First-principles data

Within PET-OMAD-S (machine-learned potential), Ti$_4$Ge$_3$C (Pm) is found to have a cell volume per atom of 17 Å³ per atom.